DFT results

Calculations on In3 K3 O8 Ru1 (space group R-3m) with r²SCAN yield a hole mass (in the ab plane) of 6.5 m_e.
Calculations on Ni2 O7 Sr1 Ti2 (space group Fmm2) with r2SCAN+U yield a hole mass (along c) of 2.1 m_e, a hole mass (along a) of 2.6 m_e and a hole mass (along b) of 12 m_e.
Calculations on I6 Mn2 Pb1 (space group C2/m) with r2SCAN+U+rVV10 yield a hole mass (at 2° from c) of 0.60 m_e, a hole mass (along b) of 1.3 m_e and a hole mass (at 2° from the normal to the bc plane) of 7.6 m_e.
Calculations on Pu2O(PO4)2 (space group Cmce) with r²SCAN yield a hole mass (along b) of 11 m_e and a hole mass (along a) of 17 m_e.
With r2SCAN+rVV10, we obtain for Br4 Cs1 Nb1 O1 (space group C2) a hole mass (at 9° from [101]) of 2.1 m_e, a hole mass (along b) of 4.3 m_e and a hole mass (at 17° from [10−1]) of 5.1 m_e.
With r2SCAN+U, we obtain for Fe1 Np1 O8 Sc2 (space group Cmmm) a hole mass (along c) of 1.8 m_e, a hole mass (along a) of 3.7 m_e and a hole mass (along b) of 8.8 m_e.
Calculations on Ba1 O3 S1 (space group Pm) with r²SCAN yield a hole mass (at 2° from a) of 1.9 m_e, a hole mass (at 2° from the normal to the ab plane) of 4.8 m_e and a hole mass (along b) of 5.2 m_e.
With r2SCAN+rVV10, we obtain for C9H11N3O2S (space group P-1) a hole mass (at 28° from [111]) of 1.5 m_e, a hole mass (at 29° from [10−1]) of 8.3 m_e and a hole mass (at 21° from the normal to the ac plane) of 34 m_e.
Calculations on Ag2Mg3Cl8 (space group C2/m) with r²SCAN yield a hole mass (along b) of 1.2 m_e and a hole mass (along a) of 3.5 m_e.
Calculations on Ca1 Ga2 I8 (space group C2/m) with r2SCAN+rVV10 yield a hole mass (at 18° from the normal to the bc plane) of 1.6 m_e, a hole mass (at 18° from c) of 3.3 m_e and a hole mass (along b) of 4.2 m_e.
Calculations on Ba4PbO5 (space group I4) with r²SCAN yield a hole mass (in the ab plane) of 17 m_e and a hole mass (along c) of 0.75 m_e.
Calculations on Cr1 O6 Pb1 Pt1 (space group P-31c) with r²SCAN yield a hole mass (in the ab plane) of 4.0 m_e and a hole mass (along c) of 7.2 m_e.
With r2SCAN+rVV10, we obtain for Bi1 Br1 Cd1 O2 (space group P21/m) a hole mass (along b) of 1.4 m_e, a hole mass (at 2° from [10−1]) of 1.4 m_e and a hole mass (at 12° from [101]) of 4.2 m_e.
Calculations on Dy2Mo3O10(SeO3)2·H2O (space group P21/m) with r²SCAN yield a hole mass (along a) of 2.8 m_e and a hole mass (along b) of 3.7 m_e.
Calculations on C14H10O6U (space group C2/m) with r2SCAN+rVV10 yield a hole mass (normal to the ab plane) of 1.4 m_e and a hole mass (along a) of 4.8 m_e.
With r2SCAN+rVV10, we obtain for B2 Cs4 S5 (space group Cm) a hole mass (along b) of 1.8 m_e, a hole mass (at 16° from the normal to the bc plane) of 4.7 m_e and a hole mass (at 16° from c) of 6.3 m_e.
With r2SCAN+rVV10, we obtain for Bi1 N1 Sr3 (space group P63/mmc) a hole mass (in the ab plane) of 0.55 m_e and a hole mass (along c) of 0.11 m_e.
Calculations on Cl8 Cs1 Fe2 Tl1 (space group C2/m) with r2SCAN+U+rVV10 yield a hole mass (at 17° from [101]) of 3.4 m_e, a hole mass (along b) of 8.7 m_e and a hole mass (at 12° from [10−1]) of 16 m_e.
Calculations on anorpiment (As2S3) (space group P-1) with r2SCAN+rVV10 yield a hole mass (at 24° from the normal to the ab plane) of 0.78 m_e, a hole mass (at 13° from the normal to the ac plane) of 1.5 m_e and a hole mass (at 16° from a) of 3.1 m_e.
With r2SCAN+rVV10, we obtain for In1 Mg1 Sc1 Se3 (space group Cmcm) a hole mass (along c) of 0.64 m_e, a hole mass (along b) of 1.4 m_e and a hole mass (along a) of 1.8 m_e.
With r²SCAN, we obtain for AgFe2S3 (space group P21/c) a hole mass (along b) of 2.3 m_e, a hole mass (at 17° from [10−1]) of 2.3 m_e and a hole mass (at 23° from the normal to the ab plane) of 6.9 m_e.
Calculations on Ca2 Ga1 Nb1 O6 (space group C2/m) with r²SCAN yield a hole mass (along b) of 1.3 m_e, a hole mass (along c) of 1.4 m_e and a hole mass (normal to the bc plane) of 15 m_e.
With r²SCAN, we obtain for Na3 O12 Pu4 (space group P-1) a hole mass (at 5° from [101]) of 1.7 m_e, a hole mass (at 5° from [011]) of 7.1 m_e and a hole mass (at 6° from [110]) of 16 m_e.
With r2SCAN+rVV10, we obtain for Br2 Cl4 Rb2 Re1 (space group I4/mmm) a hole mass (in the ab plane) of 1.6 m_e.